Computed values

orthorhombic Nb1 O4 Sc1 in Cmcm, gap: own, wavelength: 2000, height: 400 / r2SCAN, with independent particles / largest principal refractive index at 2000 nm 2.40
monoclinic Cu2 Hf1 Na2 S4 in C2/m, gap: HSE06, wavelength: 2000, height: 400 / r2SCAN with the gap of HSE06, with independent particles / largest principal refractive index at 2000 nm 2.76